Calculated properties

- Nb2S10TaV (#6): r2SCAN+D3(BJ) atomic volume 26.9 Å^3/atom